DFT results

With r2SCAN with semicore states, we obtain for an In atom (bonded to 6 O at 2.06 to 2.34 Å) in glassy InGaZnO4 (non-defective cell, melt-quench realization 4) (remark: such values missed their lab check, which had only other elements; a learned potential made the glass) a QCC C_Q for In-115 of -290 MHz. With LAK on r2SCAN geometries, we obtain for an In atom (bonded to 6 O; 3.76 Å from the defect) at interstitial H (charge -1; as H on metal; nearest metals In at 1.9 Å, In at 2.2 Å, In at 2.5 Å, In at 3.4 Å and In at 3.6 Å) in non-crystalline In–Ga–Zn oxide with [In]:[Ga]:[Zn] = 10:1:1 (remark: such values missed their lab check, which had only other elements; a learned potential made the glass; usually not the lowest form at this charge; includes a lasting rearrangement of the glass) a QCC C_Q for In-115 of -144 MHz.